Calculated properties

DFT (r2SCAN) predicts that YO1.348N0.101 glass (remark: a learned potential made the glass) has a static dielectric constant of 18.9.
DFT (r2SCAN) gives 80ZnO–12SnO2–8HfO2 glass (mol%) (remark: a learned potential made the glass) a static dielectric constant of 14.6.